melilite-type Ba2CuGe2O7 was studied in HSE06 hybrid DFT, where its calculated E_gap equals 3.95 eV.

Within r2SCAN+rVV10, TlCaLaBr6 (No. 163) is found to have a calculated E_gap of 3.71 eV.

Within HSE06 hybrid DFT, CsAg2HfF8 (No. 12) is found to have a calculated E_gap of 1.03 eV.

Sr2CoPdO6 (No. 2) was studied in HSE06 hybrid DFT, where its calculated E_gap equals 1.23 eV.